DFT results

strontium zirconium selenide (SrZrSe3) (Pnma, orthorhombic); r²SCAN+rVV10; bulk modulus 53 GPa
ScHf5N5 (C2/m), dilute Au solute; r2SCAN; heat of solution of Au 2.91 eV; heat of solution of Au at saturation 3.94 eV; change of volume by one atom of Au 4.8 Å³